compound	theory	energy from the start [eV]
C: diamond with 1 B and 1 S added, and 4 C removed, structure c4b95b	PBEsol	-0.35